PBE+U run on Ti₃MgEu₂O₉ (Fmm2) finished: energy of formation = -3.40 eV/atom
DFT-PBEsol run on α-AlLiO₂ (R3̄m), under biaxial strain of +0.5% in the (0001) plane finished: strain normal to the (0001) plane = -0.124 %